Compound & System & Functional & Remark & Result \\
\hline
GaF3(01-12) at its fivefold site & reaction Ga(NH3)* + NH3(g) → Ga(NH3)2* at a top Ga atom (originally bonded to 5 F), 2.01 nm² cell & RPBE//r2SCAN+rVV10 & not checked against measurements; a state may be metastable & reaction energy ΔE for taking up the ligand 0.33 eV \\
Co(CH$_3$CH(CH$_3$)NCHCHNC(CH$_3$)CH$_3$) fragment adsorbed on the (110) surface of CoAl terminated by both aluminum and cobalt & - & rev-vdW-DF2 & this method missed its lab check & ΔE$_{form}$ (ref. Co(s), CH$_4$(g), NH$_3$(g), H$_2$(g)) 6.89 eV \\